Calculated properties

According to r2SCAN, Ho3Mn6Fe7B2 in P6/mmm (remark: 4f moments left out; the magnetic order is undecided) has a net magnetization of 1.93 μB/atom.